Simulation summary

Mo3B4 (#71)
functional: PET-OMAD-S (machine-learned potential)
remark: without LO-TO splitting
highest zone-center phonon frequency: 771 cm⁻¹

PbMg2GeN4 (#31), at the lattice parameters of Mg2SnGeN4
functional: DFT (PBEsol)
remark: without LO-TO splitting
highest zone-center phonon frequency: 730 cm⁻¹